Computed values

| formula | space group | case | method | remark | result |
|---|---|---|---|---|---|
| clean Co(0001) | - | surface Co atom (bonded to 9 Co, and to I of the adsorbate; 0.1 Å above the adsorbate-free surface's top heavy atom; one of 4 alike) beside intact adsorbed SiH2I2, surface coverage 1.19 nm⁻² | r²SCAN+rVV10 | at best metastable, as a reacted form is lower | Co-Co bond length (min) 2.44 Å; maximum Co–Co bond length 2.49 Å; Co–I bond length to the adsorbate 2.69 Å |
| a-In–Ga–Zn–O with cation ratio In:Ga:Zn = 5:1:3 | - | O atom (of a hydroxyl; neighbours Zn at 2.20 Å (which has 5 O), In at 2.25 Å (6 O), In at 2.32 Å (5 O), In at 2.46 Å (6 O); H at 0.975 Å; 0.98 Å from the defect) at interstitial H (charge +1; as a hydroxyl; nearest metals Zn at 2.6 Å, In at 2.6 Å, In at 2.7 Å, In at 2.7 Å and In at 2.8 Å), spectrum broadened by 1 eV, photon energies calibrated using the experimental ZnO peak | r²SCAN with half a core hole | such values missed their lab check; a learned potential made the glass | O K-edge absorption onset at a cross section of 0.25 Mb 533.38 eV; center of mass of the O K-edge XAS spectrum between 528 and 548 eV 539.96 eV; E_peak (O K-edge XAS, peak 1 of 2) 534.9 eV; photon energy of O K-edge absorption peak 2 of 2 539.3 eV |
| the gas-phase dissociative ionization e⁻ + NbCl4(NEtMe) → NbCl3(NEtMe)⁺ + Cl + 2 e⁻ | - | - | B2GP-PLYP-D3(BJ)//ωB97X-D3(BJ) | not checked against measurements | thermochemical onset at 0 K 9.93 eV |
| a-In–Ga–Zn–O with cation ratio In:Ga:Zn = 3:2:1 | - | Ga atom (bonded to 4 O; 3.42 Å from the defect) at an O vacancy (charge +2; the missing O was bonded to 1 Ga and 3 Zn; nearest metals Zn at 2.4 Å, Zn at 2.5 Å, Zn at 2.6 Å, Ga at 2.7 Å and In at 3.1 Å) | DFT-r2SCAN | not checked against measurements; a learned potential made the glass; without the cell's charged background, about 0.2 eV higher per unit of positive charge; with the core hole its sign may differ | initial-state Ga 1s core-level binding energy shift relative to the Ga average in the defect-free film -0.16 eV; Ga 1s BE shift (initial state only, same atom, defective minus pristine) 0.12 eV |
| AlN in the flat-layer P6_3/mmc-type hexagonal structure (planarity imposed), with In on 4.17% and Gd on 4.17% of cation sites | - | zero stress, one Al₄₄In₂Gd₂N₄₈ special quasirandom structure (SQS) | r²SCAN+rVV10 | not checked against measurements | cell length a 3.339 Å; unit-cell edge c 4.246 Å |
| the (11-22)[1-100] symmetric tilt grain boundary in hcp Ru | - | pulled along its normal at 0 K with the lateral lattice held, 44-site bicrystal 4.7 Å across at its narrowest with boundaries 13 Å apart, 450 eV cutoff, strain counted from the clean bicrystal's length | DFT-r2SCAN | a rearranged structure's, as it gave way in part first, so it may depend much on the loading steps | length of the Ru–Ru bond that lengthens most under the load, at the highest stress 3.77 Å; radius of the largest void, to the nearest nucleus, at the highest stress 2.0 Å; largest lateral slip between neighbouring atoms at the highest stress 0.4 Å |
| initially bare Si(100), with buckled dimers (p(2×2)), after adsorbing 1.7 I per nm² | - | reaction 1/2 I2(g) → I(surface), 1.18 nm² cell | RPA@PBEsol//r²SCAN+rVV10 | r2SCAN+rVV10 missed its lab check on metals | integral reaction energy at this coverage, averaged from zero coverage -1.91 eV |
| tantalum heminitride | P3̄1m, trigonal | beryllium at an interstitial site | RPBE on r²SCAN geometries | not checked against measurements | E_sol(Be) vs. bulk Be 2.19 eV |
| aminated m-HfO₂(001) with 3.8 bridging NH₂/nm² and 3.8 bridging OH/nm² | - | F atom (in F5Mo; bonded to Mo; F-Mo 1.87 Å) of reacted MoF6 (split into F5Mo (on O) and F (on Hf)), surface coverage 0.95 nm⁻² | r²SCAN ΔSCF on r²SCAN+rVV10 geometries | not checked against measurements; the surface is metastable, as it has a lower form; other products may be lower; less sure, as electrons probably drifted into a level that the hole pulls down | F 1s binding energy shift relative to F bonded to Mo in gas-phase MoF₆ -4.52 eV; screening contribution to the F 1s binding energy shift with respect to F bound to Mo in gaseous MoF₆ -1.29 eV |
| amorphous Ta₂O₅ with an areal OH density of 4.7 groups/nm² | - | reaction O-H* + TaCl5 → O-TaCl4* + HCl (first ligand exchange), 1.27 nm² surface cell | ωB97M-V//r²SCAN+rVV10 | r2SCAN+rVV10 missed its lab check on barriers; one patch of a glass that a learned potential made; other bonds change too | Ea,rev (largest minimum-to-saddle rise) 0.10 eV |
| ferroelectric o-phase (Pca21) Hf₀.₅Zr₀.₅O₂ (001) layer between two grounded Ta-terminated TaN (111) contacts | - | single-domain ordered alloy with 8 cation layers, abrupt contacts to rock-salt TaN strained to the film's lattice, zero of polarization at cubic fluorite, polarized away from the top contact, where 1/2 H is added per outermost cation | RPBE on r²SCAN+rVV10 geometries | the same calculation in HSE06 missed its lab check | φBn at the interface where P points from the electrode into the film 0.78 eV; n-type Schottky barrier with polarisation pointing towards the interface 1.65 eV; hole Schottky barrier height with polarization pointing away from the interface 3.39 eV; hole injection barrier at the electrode to which the polarization points 2.52 eV |
| the reaction Ir(EtCp)(cod)* + H* → Ir(cod)* + EtCpH* on Ir(211) precovered with 5.5 H per nm² | - | 1.82 nm² cell, EtCpH: 1-ethylcyclopentadiene, cod: 1,5-cyclooctadiene | r²SCAN+rVV10//rev-vdW-DF2 | the same calculation in rev-vdW-DF2 missed its lab check on clean surfaces' barriers; the barrier may be far too high, as the path may not begin at the reactant's lowest pose; the clean surface's value is doubtful; the barrier may be too low, as DFT didn't follow the whole path; the clean surface was searched harder than the layer; only an estimate, as no saddle converged; the clean surface's cell may differ in width | ETS(covered) − ETS(clean), both relative to the gas phase 3.18 eV |
| indium monophosphide | - | beryllium at the indium position paired with tin at the indium position, charge 0, Cs symmetry, local vibrational mode: the 6th highest of 6, in a phonon gap | DFT-r2SCAN | its lab check passed, but had no case like this | harmonic wavenumber 239 cm^-1 |
| amorphous In-Ga-Zn oxide (In:Ga:Zn = 1:2:1) | - | O atom (bonded to 2 Ga and 1 Zn; to 3 Ga and 1 Zn without the defect; 3.19 Å from the defect) at an O vacancy holding two H (charge +2; as one H on metal and a hydroxyl; the missing O was bonded to 2 Ga and 1 Zn; nearest metals Ga at 1.6 Å, Zn at 2.7 Å, Ga at 2.8 Å, Ga at 2.8 Å and Ga at 3.1 Å) | DFT-r2SCAN | not checked against measurements; a learned potential made the glass; without the cell's charged background, about 0.2 eV higher per unit of positive charge; with the core hole its sign may differ | initial-state O 1s core-level binding energy shift relative to the O average in the defect-free film 0.06 eV; O 1s BE shift (initial state only, same atom, defective minus pristine) -0.52 eV |
| single Ti adatom at a close-packed step on vicinal Pt(100) | - | - | transition-state theory on PBEsol with r²SCAN+rVV10's prefactor | the same calculation in r2SCAN+rVV10 missed its lab check on barriers; the adatom is metastable, as it's lower once it enters or rearranges the surface | interlayer mass-transport rate per path, hopping mechanism, downward, at 25 °C 1.9e-14 s⁻¹; interlayer mass-transport rate per path, hopping mechanism, downward, at 100 °C 3.7e-09 s⁻¹; interlayer mass-transport rate per path, hopping mechanism, downward, at 250 °C 0.0038 s⁻¹; interlayer mass-transport rate per path, hopping mechanism, downward, at 400 °C 8.3 s⁻¹ |
| a-In–Ga–Zn–O with cation ratio In:Ga:Zn = 1:4:1 | - | O atom (bonded to 1 In and 2 Ga at 1.97 to 2.07 Å), quenched sample no. 5, free of defects | r²SCAN with semicore states | such values missed their lab check; a learned potential made the glass | ¹⁷O quadrupole coupling C_Q (eQV_zz/h) 3.23 MHz |
| the reaction HF* → F* + H* on Co/Si-terminated CoSi2(110) | - | - | rev-vdW-DF2 | this method missed its lab check | transition-state energy relative to the adsorbed reactant 0.37 eV; ETS relative to the gas-phase reactant 0.15 eV |
| amorphous indium-gallium oxide (2:1 In:Ga) | - | O atom (bonded to 3 In and 1 Ga; 2.97 Å from the defect) at interstitial H (charge +1; as a hydroxyl; nearest metals In at 2.5 Å, In at 2.6 Å, In at 2.7 Å, In at 2.7 Å and Ga at 3.2 Å) | DFT-r2SCAN | not checked against measurements; a learned potential made the glass; without the cell's charged background, about 0.2 eV higher per unit of positive charge; with the core hole its sign may differ | initial-state O 1s core-level binding energy shift relative to the O average in the defect-free film -0.15 eV; O 1s BE shift (initial state only, same atom, defective minus pristine) 0.03 eV |
| a-SiO₂ surface at a coverage of 4.1 F nm⁻² | - | etch step (*O)SiF3 + HF(g) + NH3(g) → *OH + NH3(g) + SiF4(g) (HF breaking the last Si-O back bond, with NH3 as the proton's relay; once the site has reacted with 2 HF), surface Si with pre-reaction bonds to F of 1.56, 1.57 and 1.57 Å and to O of 1.60 Å, of which the 1.60 Å one breaks, lateral cell area 1.45 nm² | HSE06-D3(BJ)//r²SCAN+rVV10 | r2SCAN+rVV10 missed its lab check on barriers; a barrierless path may exist; a higher saddle may lie on the way; a proton is already shared or passed in the adsorbed state; one patch of a glass that a learned potential made; one site of one small amorphous model; the saddle covers only a later part of the step; the surface is metastable, as it has a lower form | activation barrier relative to the adsorbed reactants 0.74 eV; ΔE_overall (maximum of later-state minus earlier-state energy, incl. desorption) 1.39 eV |
| m-ZrO₂ (space group P21/c) with uncompensated oxygen vacancies at 3.12% of oxygen sites | - | epitaxially matched to polar-phase (001) at 0% in-plane biaxial strain, oriented to minimize its own energy, Zr₃₂O₆₂ cell | DFT-PBEsol | not checked against measurements | energy difference from the polar Pca2_1 film, E − E_film(Pca2_1) -39.0 meV per formula unit |
| adlayer of HfCp on Si-terminated HfSi(210) (axes b < c < a) | - | surface cell area 2.14 nm² | optB88-vdW//rev-vdW-DF2 | not checked against measurements; lies above a mixture of thinner and denser layers in rev-vdW-DF2 | adsorbate formation energy averaged over the layer, 1.4 nm⁻², with chemical potentials set by Hf(s), CH₄(g) and H₂(g) 4.27 eV; adsorbate formation energy averaged over the layer, 1.9 nm⁻², with chemical potentials set by Hf(s), CH₄(g) and H₂(g) 4.26 eV; adsorbate formation energy averaged over the layer, 2.3 nm⁻², with chemical potentials set by Hf(s), CH₄(g) and H₂(g) 4.30 eV; adsorbate formation energy averaged over the layer, 2.8 nm⁻², with chemical potentials set by Hf(s), CH₄(g) and H₂(g) 4.26 eV |
| theta-aluminum(III) oxide | - | diffusion of interstitial lanthanum, path: the lowest for long-range travel along one line, charge +3 | DFT-PBEsol | a rival form or path lies close; not checked against measurements | volume of migration, defined as +∂Em/∂p 7.2 Å3; dE_m/dε for in-plane biaxial strain, (001) plane (ε > 0 in tension) -106 meV/%; dE_m/dε (uniaxial stress ∥ [100], tensile ε > 0) -166 meV/% |
| OH-terminated 4H-SiC(0001), one OH per outermost Si atom | - | ordered monolayer of the silanetriol C12H25F3O3Si (O-H* + R-Si(OH)3 → O-Si(OH)2R* + H2O, R = 12,12,12-trifluorododecyl), molecules packed at 4.88 per nm², 2 to a cell | optB88-vdW on rev-vdW-DF2 geometries | not checked against measurements; on the hexagonally stacked one of this polytype's two terraces; the silanes aren't cross-linked | SAM formation energy per molecule vs the unfunctionalized surface and gas-phase precursor (negative if exothermic) -1.16 eV |
| beta-Ga₂O₃ (010) (clean surface) | - | surface Ga atom (bonded to 3 O, and to Cl of the adsorbate; 0.1 Å above the adsorbate-free surface's top heavy atom; one of 2 alike) beside the adsorbed product of the step TiCl4 → TiCl3* + Cl*, surface coverage 0.73 nm⁻² | HSE06 ΔSCF on r²SCAN+rVV10 geometries | its lab check passed, but had no case like this; the surface is metastable, as it has a lower form; the product may have lower forms | Ga 2p3/2 chemical shift referenced to the substrate's own Ga 2p3/2 line 0.07 eV |
| a-In–Ga–Zn–O with cation ratio In:Ga:Zn = 10:1:1 | - | In atom (bonded to 6 O; 3.71 Å from the defect) at an O vacancy holding one H (charge -1; as H on metal; the missing O was bonded to 2 In and 1 Ga; nearest metals In at 1.6 Å, In at 2.1 Å, Ga at 2.4 Å, Zn at 3.6 Å and In at 3.9 Å) | LAK on r²SCAN geometries | such values missed their lab check, which had only other elements; a learned potential made the glass; it may ionize in a larger cell; metals trap two of the electrons, and in HSE06 such forms are almost never as stable as charge +1 | indium-115 quadrupolar coupling C_Q -147 MHz |
| acid dissociation [Ca(HSO₄)(H₂O)₇]⁺ ⇌ [Ca(SO₄)(H₂O)₇] + H⁺ in water | - | ligand, in any protonation state: sulfate | PBE0-D3(BJ)/SMD//B3LYP-D4 with no outer waters and a literature proton hydration energy | the same calculation in ωB97M-V/SMD missed its lab check; the method's mean absolute error on like measurements is 4.1 log units | ionisation constant pKa at 25 °C 3.1 |
| rutile titanium(IV) oxide | - | rhodium at the titanium position, charge +2, spin 3/2, about C2 symmetry, nucleus: O with 1 Rh at 1.95 Å and 2 Ti at 1.96 to 1.99 Å, 1.95 Å from the atom with the most spin, mean of 2 alike | DFT-HSE06 | the ground state is unsure | ¹⁷O principal hyperfine coupling constant (smallest in magnitude) -2.71 MHz; principal component of A(¹⁷O) with the second-largest magnitude 5.09 MHz; principal component of A(¹⁷O) with the largest absolute value -9.11 MHz; core-polarization contribution to the ¹⁷O isotropic hyperfine coupling constant 4.81 MHz |
| reaction HfH(cyclo[CCHCHCHCH])(NH)Cl* → HfH(cyclo[CCHCHCHCH])Cl* + NH* on Hf/N-terminated HfN(100) | - | - | optB88-vdW//rev-vdW-DF2 | the same calculation in rev-vdW-DF2 missed its lab check | transition-state energy relative to the adsorbed reactant 1.67 eV |
| vacuum-separated Hf₀.₅Zr₀.₅O₂ (011) slab containing 8 cation planes and constructed from the non-centrosymmetric orthorhombic structure (space group Pca2_1) | - | polar axis: c, ordering: alternate Hf and Zr planes, adsorbates: none | r²SCAN+rVV10 | not checked against measurements; includes the effect of the field from its faces' net charge; it may have no barrier to the lower form; only metastable | excess stress per surface in the direction of the 5.25 Å cell edge (positive values tensile) -2.23 N/m; excess in-plane normal force per unit width per face perpendicular to the 5.25 Å cell edge (positive in tension) 1.83 N/m; abs. excess shear stress (per face, along the 5.25 Å cell axis) 2.27 N/m |
| β-Si3N4(0001) with 6.0 NH2 and 6.0 NH per nm² | - | band of the antisymmetric Si-C stretch of CH3 bonded to Si (mixed with the rock of CH3 bonded to Si; 2 modes per cell) at the reacting site after the step N-H* + SiMe3Cl → N-SiMe3* + HCl, 1.5 nm² cell | r²SCAN+rVV10 | not checked against measurements; the product may have lower forms; less sure, as it couples to atoms that were held | IR intensity per cell with the field normal to the surface 1.2 km/mol |
| molybdenum | Im3̄m, cubic | Mn_Mo + N_i defect complex, 108-site cell, d_pair = 3.52 Å, 2 host neighbors in common, CN(N–Mo) = 6 | DFT-r2SCAN | - | excess relaxation volume of the pair over the two separated defects combined 0.2 Å3; largest displacement among the host lattice atoms 0.37 Å; q_Bader(Mn) 0.27 e; closest Mn-Mo contact 2.74 Å; offset Δr(Mn) from the lattice site 0.03 Å; q_Bader(N) -1.51 e |
| interstitial C near the interface of SiO2 on 4H-SiC(1-100) | - | 0.6 Å into the amorphous SiO2 from interface 2, bonded to 1 C + 1 O at charge +2, bonded to 1 C + 2 Si at charge -2, Fermi level at the VBM of 4H-SiC, against graphite | DFT-HSE06 | one site in one model; not checked against measurements | defect formation energy in charge state +2 0.76 eV; defect formation energy in charge state +1 1.15 eV; defect formation energy in charge state 0 2.72 eV; defect formation energy in charge state -1 5.66 eV |